Computed values

HSE06 on r2SCAN geometries gives an In atom (bonded to 6 O; 3.64 Å from the defect) at an O vacancy holding one H (charge +1; as H on metal; the missing O was bonded to 1 In and 2 Zn; nearest metals Zn at 1.8 Å, In at 2.2 Å, Zn at 2.3 Å, In at 2.8 Å and Ga at 3.1 Å) in a-InGaZnO4 (cooling rate 270 K/ps) (remark: such values missed their lab check, which had only other elements; a learned potential made the glass; includes a lasting rearrangement of the glass; the sign means little, as η is near 1) a ¹¹⁵In quadrupolar coupling constant C_Q of -182 MHz.
LAK on r2SCAN geometries gives an In atom (bonded to 6 O; 3.57 Å from the defect) at an O vacancy holding one H (charge +1; as H on metal; the missing O was bonded to 2 In and 1 Ga; nearest metals Ga at 1.9 Å, In at 2.0 Å, In at 2.1 Å, Ga at 3.4 Å and In at 3.6 Å) in amorphous InGaO_x (In/Ga = 2/1) (remark: such values missed their lab check, which had only other elements; a learned potential made the glass; the sign means little, as η is near 1) a ¹¹⁵In quadrupolar coupling constant C_Q of -161 MHz.
LAK on r2SCAN geometries predicts that an In atom (bonded to 5 O; 3.07 Å from the defect) at interstitial H (charge -1; as a hydroxyl; nearest metals In at 2.5 Å, Zn at 2.7 Å, In at 2.8 Å, In at 2.8 Å and In at 3.1 Å) in In-Ga-Zn oxide (amorphous, 2:1:3 metal atomic ratio) (remark: such values missed their lab check, which had only other elements; a learned potential made the glass; it may ionize in a larger cell; metals trap two of the electrons, and in HSE06 such forms are almost never as stable as charge +1; includes a lasting rearrangement of the glass; the sign means little, as η is near 1) has a ¹¹⁵In quadrupolar coupling constant C_Q of -272 MHz.
HSE06 on r2SCAN geometries gives an In atom (bonded to 5 O; 2.54 Å from the defect) at interstitial H (charge +1; as a hydroxyl; nearest metals In at 2.5 Å, In at 2.7 Å, Ga at 2.7 Å, In at 2.8 Å and In at 2.9 Å) in In-Ga-Zn oxide (amorphous, 10:1:1 metal atomic ratio) (remark: such values missed their lab check, which had only other elements; a learned potential made the glass; includes a lasting rearrangement of the glass) a ¹¹⁵In quadrupolar coupling constant C_Q of 276 MHz.
r2SCAN meta-GGA predicts that an In atom (bonded to 5 O; to 6 O without the defect; 2.49 Å from the defect) at an O vacancy (charge +2; the missing O was bonded to 1 In and 3 Zn; nearest metals Zn at 2.3 Å, Zn at 2.3 Å, Zn at 2.5 Å, In at 2.5 Å and Zn at 3.0 Å) in amorphous InZnO_x (In/Zn = 1/1) (remark: such values missed their lab check, which had only other elements; a learned potential made the glass) has a ¹¹⁵In quadrupolar coupling constant C_Q of -164 MHz and a quadrupolar asymmetry parameter η_Q of 0.68.
LAK on r2SCAN geometries predicts that an In atom (bonded to 6 O; 3.65 Å from the defect) at interstitial H (charge -1; as a hydroxyl; nearest metals Zn at 2.3 Å, Zn at 2.5 Å, Zn at 2.6 Å, In at 2.7 Å and Zn at 3.0 Å) in amorphous InZnO_x (In/Zn = 1/3) (remark: such values missed their lab check, which had only other elements; a learned potential made the glass; it may ionize in a larger cell; metals trap two of the electrons, and in HSE06 such forms are almost never as stable as charge +1) has a ¹¹⁵In quadrupolar coupling constant C_Q of 187 MHz.
r2SCAN with semicore states gives an In atom (bonded to 5 O at 2.09 to 2.24 Å) in In-Ga-Zn oxide (amorphous, 4:1:1 metal atomic ratio) (melt-quench model no. 4, without defects) (remark: such values missed their lab check, which had only other elements; a learned potential made the glass) a ¹¹⁵In quadrupolar coupling constant C_Q of 209 MHz.
HSE06 on r2SCAN geometries gives an In atom (bonded to 6 O; 2.57 Å from the defect) at an O vacancy (charge 0; the missing O was bonded to 3 In; nearest metals In at 1.3 Å, In at 1.9 Å, In at 2.6 Å, In at 3.6 Å and Zn at 3.8 Å) in amorphous In-Ga-Zn oxide (In:Ga:Zn = 3:1:2) (remark: such values missed their lab check, which had only other elements; a learned potential made the glass) a ¹¹⁵In quadrupolar coupling constant C_Q of -300 MHz.
r2SCAN meta-GGA gives an In atom (bonded to 5 O at 2.06 to 2.23 Å) in In-Ga-Zn oxide (amorphous, 4:2:3 metal atomic ratio) (melt-quench model no. 6, without defects) (remark: such values missed their lab check, which had only other elements; a learned potential made the glass; the sign means little, as η is near 1) a ¹¹⁵In quadrupolar coupling constant C_Q of -142 MHz and a quadrupolar asymmetry parameter η_Q of 0.93.
LAK on r2SCAN geometries predicts that an In atom (bonded to 6 O; 3.81 Å from the defect) at an O vacancy holding one H (charge -1; as H on metal; the missing O was bonded to 2 In and 2 Zn; nearest metals Ga at 1.6 Å, In at 1.6 Å, Zn at 2.1 Å, Ga at 3.2 Å and Zn at 3.4 Å) in In-Ga-Zn oxide (amorphous, 3:1:1 metal atomic ratio) (remark: such values missed their lab check, which had only other elements; a learned potential made the glass; it may ionize in a larger cell; metals trap two of the electrons, and in HSE06 such forms are almost never as stable as charge +1) has a ¹¹⁵In quadrupolar coupling constant C_Q of 161 MHz.
HSE06 on r2SCAN geometries predicts that an In atom (bonded to 4 O; 3.70 Å from the defect) at an O vacancy holding one H (charge +1; as H on metal; the missing O was bonded to 1 In, 1 Ga and 1 Zn; nearest metals Ga at 1.8 Å, In at 2.0 Å, Zn at 2.8 Å, In at 3.4 Å and Zn at 3.7 Å) in amorphous In-Ga-Zn oxide (In:Ga:Zn = 5:1:6) (remark: such values missed their lab check, which had only other elements; a learned potential made the glass; the sign means little, as η is near 1) has a ¹¹⁵In quadrupolar coupling constant C_Q of -191 MHz.
LAK on r2SCAN geometries predicts that an In atom (bonded to 5 O at 2.09 to 2.15 Å) in amorphous-phase In2O3 (melt-quench model no. 2, without defects) (remark: such values missed their lab check, which had only other elements; a learned potential made the glass) has a ¹¹⁵In quadrupolar coupling constant C_Q of 255 MHz.
r2SCAN meta-GGA predicts that an In atom (bonded to 5 O at 2.03 to 2.34 Å) in In-Ga-Zn oxide (amorphous, 2:1:1 metal atomic ratio) (melt-quench model no. 6, without defects) (remark: such values missed their lab check, which had only other elements; a learned potential made the glass) has a ¹¹⁵In quadrupolar coupling constant C_Q of -339 MHz and a quadrupolar asymmetry parameter η_Q of 0.33.
r2SCAN with semicore states predicts that an In atom (bonded to 6 O at 2.11 to 2.29 Å) in amorphous In-Ga oxide (In:Ga = 1:1) (defect-free, quenched sample 4) (remark: such values missed their lab check, which had only other elements; a learned potential made the glass; the sign means little, as η is near 1) has a ¹¹⁵In quadrupolar coupling constant C_Q of 194 MHz.
HSE06 on r2SCAN geometries predicts that an In atom (bonded to 5 O; 2.85 Å from the defect) at interstitial H (charge +1; as a hydroxyl; nearest metals In at 2.5 Å, In at 2.7 Å, In at 2.8 Å, In at 2.8 Å and In at 2.9 Å) in amorphous InZnO_x (In/Zn = 5/1) (remark: such values missed their lab check, which had only other elements; a learned potential made the glass) has a ¹¹⁵In quadrupolar coupling constant C_Q of 270 MHz.
HSE06 on r2SCAN geometries predicts that an In atom (bonded to 6 O; 2.93 Å from the defect) at interstitial H (charge -1; as a hydroxyl; nearest metals Zn at 2.4 Å, In at 2.5 Å, In at 2.6 Å, In at 2.9 Å and In at 3.1 Å) in In-Ga-Zn oxide (amorphous, 5:1:3 metal atomic ratio) (remark: such values missed their lab check, which had only other elements; a learned potential made the glass; it may ionize in a larger cell; metals trap two of the electrons, and in HSE06 such forms are almost never as stable as charge +1; includes a lasting rearrangement of the glass) has a ¹¹⁵In quadrupolar coupling constant C_Q of 123 MHz.
r2SCAN meta-GGA gives an In atom (bonded to 5 O at 2.04 to 2.54 Å) in In-Ga-Zn oxide (amorphous, 1:3:2 metal atomic ratio) (melt-quench model no. 4, without defects) (remark: such values missed their lab check, which had only other elements; a learned potential made the glass) a ¹¹⁵In quadrupolar coupling constant C_Q of -214 MHz and a quadrupolar asymmetry parameter η_Q of 0.81.
HSE06 on r2SCAN geometries gives an In atom (with a share of the trapped electrons; neighbours O at 2.12, 2.14, 2.16 and 2.27 Å; nearest metal In at 2.86 Å; 4.28 Å from the defect) at interstitial H (charge -1; as a hydroxyl; nearest metals Ga at 2.4 Å, Ga at 2.5 Å, In at 2.7 Å, Ga at 2.8 Å and In at 3.0 Å) in amorphous InGaO_x (In/Ga = 3/1) (remark: such values missed their lab check, which had only other elements; a learned potential made the glass; it may ionize in a larger cell; metals trap two of the electrons, and in HSE06 such forms are almost never as stable as charge +1; includes a lasting rearrangement of the glass) a ¹¹⁵In quadrupolar coupling constant C_Q of -64 MHz and a quadrupolar asymmetry parameter η_Q of 0.72.
r2SCAN meta-GGA gives an In atom (with a share of the trapped electrons; neighbours O at 2.19, 2.24, 2.25 and 2.55 Å; nearest metal Ga at 2.64 Å; 3.01 Å from the defect) at interstitial H (charge -1; as a hydroxyl; nearest metals Ga at 2.5 Å, In at 2.5 Å, Ga at 2.5 Å, Ga at 2.8 Å and In at 2.9 Å) in amorphous In-Ga oxide (In:Ga = 1:5) (remark: such values missed their lab check, which had only other elements; a learned potential made the glass; metals trap two of the electrons, and in HSE06 such forms are almost never as stable as charge +1; the sign means little, as η is near 1) a ¹¹⁵In quadrupolar coupling constant C_Q of 368 MHz and a quadrupolar asymmetry parameter η_Q of 0.94.
r2SCAN meta-GGA gives an In atom (bonded to 6 O at 2.14 to 2.27 Å) in In-Ga-Zn oxide (amorphous, 1:4:1 metal atomic ratio) (melt-quench model no. 1, without defects) (remark: such values missed their lab check, which had only other elements; a learned potential made the glass) a ¹¹⁵In quadrupolar coupling constant C_Q of 93 MHz and a quadrupolar asymmetry parameter η_Q of 0.35.
r2SCAN with semicore states predicts that an In atom (bonded to 7 O at 2.13 to 2.40 Å) in amorphous In-Ga-Zn oxide (In:Ga:Zn = 2:1:2) (defect-free, quenched sample 1) (remark: such values missed their lab check, which had only other elements; a learned potential made the glass) has a ¹¹⁵In quadrupolar coupling constant C_Q of -208 MHz.
r2SCAN meta-GGA gives an In atom (neighbours O at 2.04, 2.07, 2.12, 2.15 and 2.18 Å; nearest metal In at 3.14 Å; 2.37 Å from the defect) at an O vacancy (charge +2; the missing O was bonded to 2 In and 1 Ga; nearest metals In at 2.4 Å, Ga at 2.6 Å, Ga at 2.8 Å, In at 3.0 Å and Ga at 3.2 Å) in In-Ga-Zn oxide (amorphous, 1:2:1 metal atomic ratio) (remark: such values missed their lab check, which had only other elements; a learned potential made the glass) a ¹¹⁵In quadrupolar coupling constant C_Q of -195 MHz and a quadrupolar asymmetry parameter η_Q of 0.84.
r2SCAN meta-GGA gives an In atom (bonded to 5 O at 2.04 to 2.35 Å) in amorphous In-Ga-Zn oxide (In:Ga:Zn = 2:2:1) (defect-free, quenched sample 6) (remark: such values missed their lab check, which had only other elements; a learned potential made the glass) a ¹¹⁵In quadrupolar coupling constant C_Q of -337 MHz and a quadrupolar asymmetry parameter η_Q of 0.44.
HSE06 on r2SCAN geometries gives an In atom (bonded to 6 O; 3.83 Å from the defect) at an O vacancy holding one H (charge -1; as H on metal; the missing O was bonded to 1 In and 2 Zn; nearest metals Zn at 1.8 Å, Zn at 2.0 Å, In at 2.2 Å, In at 3.2 Å and Zn at 3.3 Å) in amorphous InZnO_x (In/Zn = 1/2) (remark: such values missed their lab check, which had only other elements; a learned potential made the glass; it may ionize in a larger cell; metals trap two of the electrons, and in HSE06 such forms are almost never as stable as charge +1) a ¹¹⁵In quadrupolar coupling constant C_Q of 134 MHz.